Simulation summary

crystal	system	theory	remark	¹⁷O isotropic hyperfine coupling constant [MHz]	A_dip(¹⁷O) (A∥ = A_iso + 2A_dip) [MHz]	Voronoi spin population of the atom [electrons]
m-hafnium oxide	Al–Ti defect pair (Al_Hf–Ti_Hf), charge 0, spin 1/2, about C1 symmetry, nucleus: O with 1 Ti at 1.89 Å and 2 Hf at 2.12 to 2.21 Å, 2.65 Å from the atom with the most spin	DD-PBE0 on HSE06 geometries	a lower, rearranged state exists	-9.36	-7.81	0.045